Computed values

We ran ωB97M-V//ωB97X-D3(BJ) on the gas-phase dissociation CF2Cl2⁻ (much stretched) → CFCl2⁻ + F (remark: not checked against measurements) and found that its energy change on dissociation at 0 K is 3.50 eV.
When the gas-phase dissociation FeCp(SiH3)(CO)2⁺ → Fe(SiH3)(CO)2⁺ + Cp is calculated with ωB97M-V//ωB97X-D3(BJ) (remark: not checked against measurements; the double hybrid and the other functionals disagree; spin-contaminated), the energy change on dissociation at 0 K is 3.83 eV.
When the gas-phase dissociation SnH3(SiMe3)⁻ → SnH2(SiMe3) + H⁻ is calculated with ωB97M-V//ωB97X-D3(BJ) (remark: not checked against measurements; the ion is at best metastable), the energy change on dissociation at 0 K is 1.92 eV.
We ran ωB97M-V//ωB97X-D3(BJ) on the dissociation of AlHBr⁻ into AlBr⁻ and H in the gas phase (remark: not checked against measurements) and found that its energy change on dissociation at 0 K is 2.99 eV.
We ran ωB97M-V//ωB97X-D3(BJ) on the gas-phase dissociation Mo(CO)2(PMe3)⁺ → Mo(CO)2⁺ + PMe3 (remark: not checked against measurements; far from the other functionals) and found that its energy change on dissociation at 0 K is 2.57 eV.
When removal of one neutral bromine atom from CrO2Br⁺ in vacuum to leave CrO2⁺ is calculated with ωB97M-V//ωB97X-D3(BJ) (remark: not checked against measurements; unsure, as CCSD(T) disagrees; the double hybrid and the other functionals disagree; a ground state's spin is unsure), the energy change on dissociation at 0 K is 2.02 eV.
When the gas-phase dissociation MoCp2Cl2⁻ (in loosely held pieces) → MoCp2Cl⁻ + Cl is calculated with ωB97M-V//ωB97X-D3(BJ) (remark: not checked against measurements), the energy change on dissociation at 0 K is 3.52 eV.
We ran ωB97M-V//ωB97X-D3(BJ) on removal of a neutral HOCO fragment from CF3COOH⁺ in vacuum to leave CF3⁺ (parent molecule: trifluoroacetic acid) (remark: not checked against measurements) and found that its energy change on dissociation at 0 K is 1.45 eV.
When the gas-phase release of a singly charged hydrogen cation from ZnH2⁺ to form ZnH is calculated with ωB97M-V//ωB97X-D3(BJ) (remark: not checked against measurements), the energy change on dissociation at 0 K is 6.21 eV.
When the gas-phase dissociation HfCl4(NMe3)⁻ → HfCl3(NMe3)⁻ + Cl is calculated with ωB97M-V//ωB97X-D3(BJ) (remark: not checked against measurements), the energy change on dissociation at 0 K is 5.22 eV.
We ran ωB97M-V//ωB97X-D3(BJ) on the gas-phase release of a singly charged fluorine cation from C2F3Br⁺ to form CFBrCF (parent molecule: bromotrifluoroethylene) (remark: not checked against measurements) and found that its energy change on dissociation at 0 K is 13.50 eV.
We ran ωB97M-V//ωB97X-D3(BJ) on the gas-phase dissociation TaPhF4⁻ → TaPhF3⁻ + F (remark: not checked against measurements) and found that its energy change on dissociation at 0 K is 5.91 eV.
We ran ωB97M-V//ωB97X-D3(BJ) on the gas-phase release of a singly charged chlorine cation from NbFCl4⁺ to form NbFCl3 (remark: not checked against measurements) and found that its energy change on dissociation at 0 K is 5.50 eV.
We ran ωB97M-V//ωB97X-D3(BJ) on the gas-phase dissociation BH(OMe)2⁺ → BH(OMe) + OCH3⁺ (rearranged) (remark: not checked against measurements) and found that its energy change on dissociation at 0 K is 2.77 eV.
When the gas-phase dissociation RuO2H⁻ → Ru(O)H⁻ + O is calculated with ωB97M-V//ωB97X-D3(BJ) (remark: not checked against measurements; unsure, as CCSD(T) disagrees; a ground state's spin is unsure), the energy change on dissociation at 0 K is 6.48 eV.
We ran ωB97M-V//ωB97X-D3(BJ) on the gas-phase dissociation SiH3(OH)⁺ → SiH2(OH)⁺ + H (remark: not checked against measurements) and found that its energy change on dissociation at 0 K is 0.29 eV.
When the gas-phase dissociation Si(CH2Ph)Cl3⁻ → Si(CH2Ph)Cl2 + Cl⁻ is calculated with ωB97M-V//ωB97X-D3(BJ) (remark: not checked against measurements), the energy change on dissociation at 0 K is 1.68 eV.
We ran ωB97M-V//ωB97X-D3(BJ) on the gas-phase reaction SnBrI⁻ → SnI + Br⁻ (remark: not checked against measurements) and found that its energy change on dissociation at 0 K is 1.79 eV.
When the gas-phase dissociation RhCp(CO)(NMe3)⁻ → RhCp(CO)⁻ + NMe3 is calculated with ωB97M-V//ωB97X-D3(BJ) (remark: not checked against measurements), the energy change on dissociation at 0 K is 0.11 eV.
We ran ωB97M-V//ωB97X-D3(BJ) on OH⁻ loss from GeH2(OH)2⁻ to form GeH2(OH) in the gas phase (remark: not checked against measurements; the ion is at best metastable) and found that its energy change on dissociation at 0 K is 2.10 eV.
When the gas-phase dissociation ZnEt(OEt)⁻ → ZnEt + OEt⁻ is calculated with ωB97M-V//ωB97X-D3(BJ) (remark: not checked against measurements; the ion is at best metastable), the energy change on dissociation at 0 K is 1.95 eV.
When anion bond dissociation (PBr⁻ → Br + P⁻, gas phase) is calculated with ωB97M-V//ωB97X-D3(BJ) (remark: not checked against measurements), the energy change on dissociation at 0 K is 3.28 eV.
When the gas-phase dissociation Zn(CH2tBu)Cl⁻ → ZnCl⁻ + CH2tBu is calculated with ωB97M-V//ωB97X-D3(BJ) (remark: not checked against measurements), the energy change on dissociation at 0 K is 1.21 eV.
We ran ωB97M-V//ωB97X-D3(BJ) on the gas-phase dissociation GeH3(NH2)⁺ → GeH3 + NH2⁺ (remark: not checked against measurements) and found that its energy change on dissociation at 0 K is 5.57 eV.
When the dissociation of InF2(NH2)⁻ into InF(NH2)⁻ and F in the gas phase is calculated with ωB97M-V//ωB97X-D3(BJ) (remark: not checked against measurements), the energy change on dissociation at 0 K is 3.88 eV.
When the gas-phase dissociation YH(vinyl)2⁺ (rearranged) → YH(vinyl) + C2H3⁺ is calculated with ωB97M-V//ωB97X-D3(BJ) (remark: not checked against measurements), the energy change on dissociation at 0 K is 6.51 eV.
When the gas-phase dissociation Ti(NH2)3(NMe2)⁺ → Ti(NH2)3⁺ + NMe2 is calculated with ωB97M-V//ωB97X-D3(BJ) (remark: not checked against measurements), the energy change on dissociation at 0 K is 2.37 eV.
We ran ωB97M-V//ωB97X-D3(BJ) on the gas-phase dissociation tBuSH⁻ (in loosely held pieces) → StBu⁻ + H (parent molecule: tert-butanethiol) (remark: not checked against measurements; the ion is at best metastable) and found that its energy change on dissociation at 0 K is 1.18 eV.
When the gas-phase dissociation BMeI2⁻ → BI2 + CH3⁻ is calculated with ωB97M-V//ωB97X-D3(BJ) (remark: not checked against measurements), the energy change on dissociation at 0 K is 5.12 eV.
We ran ωB97M-V//ωB97X-D3(BJ) on removal of one neutral chlorine atom from HfF2Cl⁺ in vacuum to leave HfF2⁺ (remark: not checked against measurements) and found that its energy change on dissociation at 0 K is 4.84 eV.
We ran ωB97M-V//ωB97X-D3(BJ) on the gas-phase dissociation Zr(NMe2)2(OH)⁺ → Zr(NMe2)2⁺ + OH (remark: not checked against measurements) and found that its energy change on dissociation at 0 K is 5.59 eV.
When the gas-phase release of a singly charged hydrogen cation from InHBr⁺ to form InBr is calculated with ωB97M-V//ωB97X-D3(BJ) (remark: not checked against measurements), the energy change on dissociation at 0 K is 7.06 eV.